{"formula": "diamond cubic Si", "case": "Ir_{Si}, each chemical potential set to the energy per atom of the pure element", "xc": "r2SCAN with HSE06 band edges", "remark": "not checked against measurements", "defect formation energy at mid-gap [eV]": 0.47, "defect charge state q (EF at midgap) [e]": 1}
{"formula": "reaction NbCp2* → Nb(cyclo[CCHCHCHCH])(Cp)* + H* on Si-terminated NbSi2(10-12)", "xc": "optB88-vdW//rev-vdW-DF2", "remark": "this method puts whole depositions too far uphill", "ΔEr (each adsorbed species calculated separately) [eV]": -0.88}
{"formula": "TiO₂:Zn (rutile, 1 Zn_Ti + 1 V_O in 8 f.u.)", "case": "lowest-energy configuration in the search, zero-stress geometry, symmetry Cm, a ≤ b along the parent rutile axes", "xc": "PBEsol", "remark": "not checked against measurements; the cell is polar, so this may be a frozen ferroelectric's response; undoped rutile TiO2 comes out much too soft; includes local shifts around the defects", "ionic polarization calculated from formal charges [μC/cm²]": 18.0}
{"formula": "monoclinic HfO₂", "sg": "P2₁/c", "case": "Liᵢ, charge 0, spin 1/2, about C1 symmetry, nucleus: Hf with 7 O at 2.03 to 2.25 Å, 3.65 Å from the atom with the most spin", "xc": "HSE06", "remark": "this charge is never the stable one", "Voronoi spin population of the atom [electrons]": 0.008, "d-orbital spin population in the atom's PAW sphere [electrons]": 0.008}
{"formula": "wurtzite GaN with Ca on 16.7% of the cation sites and Ge on 16.7% of the cation sites", "case": "stress-free, one quasi-random Ga32Ca8Ge8N48 cell, uniform polarization reversal through the layered hexagonal structure", "xc": "LDA", "remark": "the same calculation in r2SCAN+rVV10 missed its lab check; real films switch at far lower fields", "intrinsic coercive field from the maximum slope of the switching path, forward [MV/cm]": 36.9, "intrinsic coercive field for backward switching, from the steepest slope of the energy path [MV/cm]": 37.8}
{"formula": "gas-phase dissociation GaH(NMe2)⁻ → GaH⁻ + NMe2", "xc": "ωB97M-V//ωB97X-D3(BJ)", "remark": "not checked against measurements", "dissociation energy at 0 K [eV]": 2.85}
{"formula": "neutral Ta atom interacting with a neutral Os atom in vacuum", "case": "for the lowest-energy unrestricted determinant found", "xc": "scalar-relativistic r2SCAN", "⟨S**2⟩ at r = 1 Å": 1.12, "⟨S**2⟩ at r = 1.1 Å": 1.06, "⟨S**2⟩ at r = 1.2 Å": 0.75, "⟨S**2⟩ at r = 1.3 Å": 0.75, "⟨S**2⟩ at r = 1.4 Å": 0.76, "⟨S**2⟩ at r = 1.5 Å": 0.76}
{"formula": "Si₂N₂O", "sg": "Cmc2₁", "case": "Mgᵢ, lowest-energy state along the hop path", "xc": "PBEsol", "remark": "not checked against measurements", "relaxation volume ΔV_rel of the +2 charge state, Fermi energy at the valence band edge [Å^3]": -14.0, "V_rel (q = +2, EF = CBM) [Å^3]": 6.8}
{"formula": "an O vacancy with added 2 F near the interface of amorphous SiO2 on amorphous InGaZnO4 (model 2)", "case": "2.3 Å into the amorphous InGaZnO4 from interface 1", "xc": "r2SCAN", "remark": "one site in one model; the defect moves or rebonds away from this site; an unsure charge correction; a lower structure may be missing; not checked against measurements", "total binding energy with respect to 2 isolated F atoms (positive = stable), Fermi level at the a-InGaZnO₄ valence band edge [eV]": 5.76, "binding energy of 2 F relative to free atoms (positive = bound), with the Fermi level at midgap of amorphous InGaZnO₄ [eV]": 7.27, "binding energy of 2 F relative to free atoms (positive = bound), with the Fermi level at the conduction band minimum of amorphous InGaZnO₄ [eV]": 8.78}
{"formula": "glassy InGaZnO₄", "case": "Zn atom (bonded to 4 O at 1.91 to 2.06 Å), defect-free quenched configuration #1", "xc": "r2SCAN", "remark": "such values missed their lab check; a learned potential made the glass", "⁶⁷Zn C_Q [MHz]": 23.1, "electric-field-gradient (EFG) asymmetry η": 0.57}
{"formula": "CHCCHCHCHC adsorbate on IrSi(011) with Si termination, indexed with axes b < a < c", "xc": "optB88-vdW//rev-vdW-DF2", "remark": "the same calculation in rev-vdW-DF2 missed its lab check", "formation energy (reference species: CH₄(g), H₂(g)) [eV]": 7.80}
{"formula": "wurtzite GaN", "case": "Al_{Ga}-Nᵢ associate, charge +1, spin 1, about Cs symmetry, nucleus: N with 1 N at 1.26 Å and 2 Ga at 1.96 Å, part of the defect and with the most spin", "xc": "HSE06", "¹⁴N A-tensor eigenvalue of smallest magnitude [MHz]": 9.78, "principal component of A(¹⁴N) with the second-largest magnitude [MHz]": -10.4, "principal ¹⁴N hyperfine coupling constant of largest magnitude [MHz]": 39.0, "core-polarization contribution to the ¹⁴N isotropic hyperfine coupling constant [MHz]": -22.5}
{"formula": "clean W(110)", "case": "WCl5 adsorbed on a full inhibitor layer of aniline (bound by aniline → C6H6N* + ½ H2; 2.0 per nm²), less one molecule per cell,, in-plane cell area 1.48 nm², pressure of the gas 10 Pa", "xc": "transition-state theory on r2SCAN+rVV10", "remark": "not checked against measurements; with estimated vibrations", "log10 θ_mol,eq (fractional, non-reactive) at 400 °C": 0.0}
{"formula": "Al(CH₃)I* dissociation to Al(CH₃)* + I* at the (110) surface of molybdenum", "xc": "RPBE//rev-vdW-DF2", "remark": "this method puts whole depositions too far uphill; an adsorbate has partly split; a pose with a barely broken bond is lower", "ΔEr (each adsorbed species calculated separately) [eV]": -0.35}
{"formula": "Ga/W co-substituted anatase TiO₂ with 2 Ga and 1 W on the Ti sublattice per 16 f.u.", "case": "most stable ordering identified (P4̄m2), optimized at zero stress, undistorted anatase axes labeled so that a ≤ b, single-domain state at 0 K and fixed strain", "xc": "r2SCAN+rVV10 with PBEsol's Born charges and ε∞", "remark": "this method missed its lab check", "average static dielectric constant": 39.3, "static k-value in the a direction": 47.2, "static permittivity in the b direction": 47.2, "c-axis static κ": 23.5}
{"formula": "the reaction SiF3I* → SiF3* + I* on Si/Ti-terminated C54-TiSi2(131) (axes a < b < c)", "xc": "RPBE//rev-vdW-DF2", "Ea from the adsorbed reactant [eV]": 0.18, "transition-state energy relative to the gas-phase reactant [eV]": 0.16}
{"formula": "amorphous In-Ga-Zn-O (In:Ga:Zn = 2:1:1)", "case": "O atom (neighbours Ga at 1.83 Å (which has 4 O), Zn at 1.94 Å (4 O), In at 2.10 Å (5 O); 3.05 Å from the defect) at an O vacancy (charge +2; the missing O was bonded to 1 In, 2 Ga and 1 Zn; nearest metals Ga at 2.1 Å, Ga at 2.2 Å, In at 2.7 Å, Ga at 3.0 Å and Zn at 3.1 Å), broadened by 1 eV, energy scale aligned to the experimental peak of ZnO", "xc": "r2SCAN with half a core hole", "remark": "such values missed their lab check; a learned potential made the glass; includes a lasting rearrangement of the glass", "O K-edge absorption onset at a cross section of 0.25 Mb [eV]": 531.73, "E_centroid (O K-edge XAS, 528–548 eV) [eV]": 538.79, "energy position of peak 1 of 4 in the O K-edge X-ray absorption near-edge structure [eV]": 534.0, "O K-edge absorption peak energy (2nd of 4 peaks) [eV]": 535.8, "O K-edge XANES peak position (peak 3 of 4) [eV]": 538.8, "energy position of peak 4 of 4 in the O K-edge X-ray absorption near-edge structure [eV]": 545.5}
{"formula": "a-In-Ga-O (cation ratio In:Ga = 3:1)", "case": "O atom (neighbours Ga at 1.80 Å (which has 4 O), In at 2.16 Å (6 O), In at 2.18 Å (5 O); 2.98 Å from the defect) at an O vacancy (charge +2; the missing O was bonded to 2 In and 1 Ga; nearest metals In at 2.5 Å, In at 2.6 Å, Ga at 2.9 Å, Ga at 3.1 Å and In at 3.5 Å)", "xc": "LAK on r2SCAN geometries", "remark": "such values missed their lab check; a learned potential made the glass", "¹⁷O C_Q [MHz]": 4.42, "electric-field-gradient (EFG) asymmetry η": 0.70}
{"formula": "Ir(100) slab", "xc": "r2SCAN+rVV10", "work function [eV]": 5.73}
{"formula": "Gd-doped tetragonal (P42/nmc) Hf₀.₅Zr₀.₅O₂ with Gd on 6.25% of cation sites and compensating vacancies on 1.56% of O sites", "case": "in-plane cell vectors of the polar phase's (001) plane scaled by +2% biaxial strain, own orientation of lowest energy, one special quasi-random Hf₁₅Zr₁₅Gd₂O₆₃ cell", "xc": "r2SCAN+rVV10", "remark": "the tetragonal cell is distorted, and is tetragonal only on average", "average volume per cation [Å^3]": 35.32, "average in-plane normal stress, (σ1 + σ2)/2, tension positive [GPa]": 0.1}
{"formula": "3-layer stack of GaSe in AbbA BaaB AbbA stacking", "case": "stacking notation starts at the bottom, capitals mark anions", "xc": "optB86b-vdW", "remark": "not checked against measurements", "lattice parameter fixed to that of the isolated monolayer [Å]": 3.773, "interlayer binding energy per interface [meV/Å^2]": 18.56, "electrostatic potential jump from the vacuum below to the vacuum above [mV]": 0.0, "vertical 2D polarization (up is positive) [pC/m]": 0.000}
{"formula": "In₂O₃ with an amorphous structure", "case": "reaction In-O + HF → In-F + H-O of one molecule with one In-O bond, 3-bond average, typical sites", "xc": "PBE0-D3(BJ) on r2SCAN+rVV10 geometries", "remark": "the same calculation in r2SCAN+rVV10 missed its lab check on reaction energies; a learned potential made the glass; the search is unsure in glasses with a metal; at some sites the attacked bond doesn't fully break", "reaction energy relative to the gas-phase molecule and the pristine glass (negative = exothermic) [eV]": -0.04}
{"formula": "a-In-Zn-O (cation ratio In:Zn = 1:2)", "case": "In atom (bonded to 6 O; 3.08 Å from the defect) at interstitial H (charge -1; as H on metal; nearest metals Zn at 1.6 Å, In at 2.3 Å, In at 2.5 Å, Zn at 2.8 Å and In at 3.1 Å)", "xc": "HSE06 on r2SCAN geometries", "remark": "such values missed their lab check, which had only other elements; a learned potential made the glass; the structure isn't a minimum in HSE06; usually not the lowest form at this charge; includes a lasting rearrangement of the glass", "C_Q (e²qQ/h) of ¹¹⁵In [MHz]": -180}
{"formula": "bare Ru(0001)", "case": "O atom (bonded to H and C, and to Ru of the surface) of intact adsorbed BuOH, coverage 0.99 per nm²", "xc": "r2SCAN ΔSCF on r2SCAN+rVV10 geometries", "remark": "its lab check passed, but had no case like this", "O 1s binding energy (referenced to the Fermi level, calibrated to one measured line) [eV]": 532.96}
{"formula": "Cl atom loss from gaseous NF₂Cl to form NF₂", "xc": "ωB97M-V//ωB97X-D3(BJ)", "remark": "not checked against measurements", "bond cleavage energy at 0 K [eV]": 1.50}
{"formula": "the gas-phase reaction BCl(NMe2)2 → B(NMe2)2 + Cl", "xc": "a collision-limit estimate on CCSD(T)//PBE0-D3(BJ)", "remark": "not checked against measurements", "upper-bound log10 k(p→∞) at 200 °C, with k in s⁻¹": -38.1, "upper-bound log10 k(p→∞) at 300 °C, with k in s⁻¹": -28.4, "upper-bound log10 k(p→∞) at 400 °C, with k in s⁻¹": -21.6}
{"formula": "decomposition of chemisorbed or physisorbed CH₂CH to surface-bound CH₂C and H on Al/Ni-terminated NiAl(110)", "xc": "r2SCAN+rVV10//rev-vdW-DF2", "remark": "not checked against measurements", "ΔEr (each adsorbed species calculated separately) [eV]": -0.11}
{"formula": "NH adsorbed on Al-terminated θ-CuAl2(001)", "xc": "optB88-vdW//rev-vdW-DF2", "remark": "the same calculation in rev-vdW-DF2 missed its lab check", "formation energy (reference species: NH₃(g), H₂(g)) [eV]": -1.46}
{"formula": "aqueous conversion of [In(C3H7NO2)(OH)(H2O)4]²⁺ (octahedral, singlet, ligand bound by 1 carboxyl O, protonated at amine N) to [In(C3H7NO2)(OH)(H2O)3]²⁺ (octahedral, singlet, ligand bound by 2 carboxyl O, protonated at amine N)", "case": "balanced by liquid water; ligand, in any protonation state: β-alaninate", "xc": "LC-ωPBE-D3(BJ)/SMD//B3LYP-D4 with no outer waters", "remark": "not checked against measurements", "standard Gibbs free energy change at 25 °C [kJ/mol]": 0.8}
{"formula": "surface reaction RhCl(CO)_ads → RhCl_ads + CO_ads on Rh(111) with a Cl precoverage of 3.0 × 10¹⁴ atoms/cm²", "case": "in-plane cell area 1.01 nm²", "xc": "rev-vdW-DF2", "remark": "the saddle has no imaginary mode on a rigid slab", "breaking Rh-O bond distance at the TS [Å]": 2.99, "total net Bader charge of the adsorbed species in the TS geometry [e]": -0.48, "ZPVE correction to the forward barrier height [eV]": -0.02}
{"formula": "anatase cell of 8 TiO₂ units with 1 of its titanium atoms replaced by tin", "case": "P4̄2m phase under 0% (101) epitaxial strain, crystallographic axes of ideal anatase", "xc": "PBEsol on r2SCAN+rVV10 geometries", "remark": "this method missed its lab check", "electronic dielectric constant along a": 6.40, "high-frequency dielectric constant along b": 6.40, "electronic (ion-clamped) permittivity along c": 5.95}
{"formula": "the gas-phase reaction RuO4 → RuO3 + O", "xc": "r2SCAN-D4//PBE0-D3(BJ)", "remark": "not checked against measurements", "enthalpy of reaction at 298 K [kJ/mol]": 452.6}